{"formula": "amorphous MoO3 with 4.1 OH per nm² (a model of molybdenum's native oxide) versus amorphous SiO2 with 4.1 OH per nm²", "case": "initial uptake of tricarbonyl(trimethylenemethane)ruthenium after the inhibitor acetic acid (100 Pa; a full layer wherever it stays), precursor at 10 Pa", "xc": "transition-state theory on HSE06-D3(BJ)//r²SCAN+rVV10 (no better than guessing on published processes)", "remark": "r2SCAN+rVV10 missed its lab check on sticking probabilities; first steps on ideal surfaces, not a film's selectivity; one patch of a glass that a learned potential made; the reference surface relaxed to a lower form; the slab has a lower form; this approach missed its lab check on selectivity; uptake on SiO2 may be too high; uptake on oxidised Mo is rough", "log10 of the uptake rate ratio, surface-oxidized Mo versus SiO2, 150 °C": 2.8, "log10 of the uptake rate ratio, surface-oxidized Mo versus SiO2, 250 °C": 2.5}